Calculated properties

transition-state theory on PBEsol with r2SCAN+rVV10's prefactor run on isolated Mg adatom at a close-packed step edge of W(110) (remark: the same calculation in r2SCAN+rVV10 missed its lab check on barriers) finished: rate per path of hopping on the terrace (25 °C) = 2.5e+08 s⁻¹, rate per path of hopping on the terrace (100 °C) = 1.7e+09 s⁻¹, rate per path of hopping on the terrace (250 °C) = 1.4e+10 s⁻¹, rate per path of hopping on the terrace (400 °C) = 4.8e+10 s⁻¹
HSE06 + one-dimensional multiphonon theory run on wurtzite gallium mononitride, Ca substituting for Ga next to the Ga vacancy, μ_tot(q = -2) = 2 μB, μ_tot(q = -3) = 1 μB (remark: one charge is never the lowest (negative U); the pair isn't bound at some charges; from an extrapolated curve; depends on where the coupling is taken; such values missed their lab check badly, and real capture can be far faster) finished: direct multiphonon capture cross-section at 300 K (electron capture at charge -2) = 4.2e-23 cm², direct multiphonon capture cross-section at 150 K (electron capture at charge -2) = 3.1e-24 cm², direct multiphonon capture cross-section at 450 K (electron capture at charge -2) = 1.7e-22 cm², direct multiphonon capture coefficient at 300 K (electron capture at charge -2) = 1.1e-15 cm³/s, activation energy of the capture cross-section near 300 K (electron capture at charge -2) = 0.09 eV
r2SCAN with half a core hole run on a-In–Ga–Zn–O with cation ratio In:Ga:Zn = 3:2:1, O atom (neighbours Ga at 1.92 Å (which has 5 O), In at 2.09 Å (5 O), In at 2.16 Å (6 O), In at 2.47 Å (5 O); 3.69 Å from the defect) at an O vacancy (charge +2; the missing O was bonded to 2 In and 2 Ga; nearest metals In at 2.2 Å, Ga at 2.2 Å, Ga at 2.3 Å, In at 2.4 Å and In at 3.0 Å), 1 eV broadening applied, energy calibrant: measured ZnO peak (remark: such values missed their lab check; a learned potential made the glass; includes a lasting rearrangement of the glass) finished: onset of the O K-edge absorption (where the cross-section reaches 0.25 Mb) = 531.68 eV, centroid of the O K-edge absorption (over 528 to 548 eV) = 538.99 eV, peak energy of the O K-edge absorption (1st of 3 peaks) = 532.9 eV, peak energy of the O K-edge absorption (2nd of 3 peaks) = 537.8 eV, peak energy of the O K-edge absorption (3rd of 3 peaks) = 546.1 eV
r2SCAN-D4/SMD//B3LYP-D4 run on transformation of Si(OH)3(OIn(OH)2(H2O)) into Si(OH)4 and InCl(OH)2(H2O) by reaction with HCl under aqueous conditions, un-ionized molecules at 1 M in pure water, without explicit solvation (remark: checked against only a few measurements) finished: Gibbs energy of reaction at 25 °C = -77.4 kJ/mol
detailed balance with unit sticking on rev-vdW-DF2 run on Mo(CH2CHCH2)Cp(CO)2 adsorbed on Mo(111) (remark: this method missed its lab check on binding energies; some starts fell apart, so it may be short-lived) finished: log10 of the desorption rate constant in s⁻¹ (200 °C) = -32.7, log10 of the desorption rate constant in s⁻¹ (300 °C) = -23.3, log10 of the desorption rate constant in s⁻¹ (400 °C) = -16.8
HSE06 ΔSCF on r2SCAN+rVV10 geometries run on bare monoclinic HfO2(001), surface Hf atom (bonded to 5 O, and to Cl of the adsorbate; 0.9 Å below the adsorbate-free surface's top heavy atom) beside intact adsorbed TaCl5, coverage 0.95 per nm² (remark: its lab check passed, but had no case like this; the surface is metastable, as it has a lower form; at best metastable, as a reacted form is lower; less sure for a transition metal in a compound) finished: core-level Hf 4f7/2 binding-energy shift (relative to the substrate's own line) = -0.08 eV
G0W0@ωB97X-D3(BJ)//ωB97X-D3(BJ) run on gaseous ZrCl2(OiPr), name: dichloro(isopropoxo)zirconium (remark: not checked against measurements) finished: binding energy of occupied level 13 (counted from the highest, with levels of like energy grouped) = 16.9 eV, binding energy of occupied level 14 (counted from the highest, with levels of like energy grouped) = 19.8 eV, binding energy of occupied level 15 (counted from the highest, with levels of like energy grouped) = 23.0 eV, binding energy of occupied level 16 (counted from the highest, with levels of like energy grouped) = 24.1 eV, binding energy of occupied level 17 (counted from the highest, with levels of like energy grouped) = 24.8 eV, binding energy of occupied level 18 (counted from the highest, with levels of like energy grouped) = 30.5 eV
r2SCAN run on cubic Sc2O3 [Ia-3], Zr on Sc's site next to a vacancy of O, in its lowest form at each charge (remark: the supercell may bias an open shell's anisotropy; not checked against measurements) finished: lowest principal value of the elastic dipole (positive if it expands the crystal) (charge 0) = 0.9 eV, middle principal value of the elastic dipole (positive if it expands the crystal) (charge 0) = 2.3 eV, highest principal value of the elastic dipole (positive if it expands the crystal) (charge 0) = 4.1 eV